DFT results

formula & symmetry & method & valence band maximum below the vacuum level [eV] \\
\hline
Mg1 O3 Si1(001) & P$\bar{1}$ & r2SCAN & 7.26 \\